Calculated properties

DFT (r2SCAN) predicts that triclinic Mg$_{7}$MnScGa$_{8}$Al$_{7}$O$_{32}$ [P1, triclinic] (element: Mn) has a field gradient Vzz at Mn of -1.10 10²¹ V/m², an asymmetry η of the gradient at Mn of 0.39, a quadrupole coupling of ⁵⁵Mn of 8.76 MHz and a frequency of ⁵⁵Mn's highest NQR line of 2.56 MHz.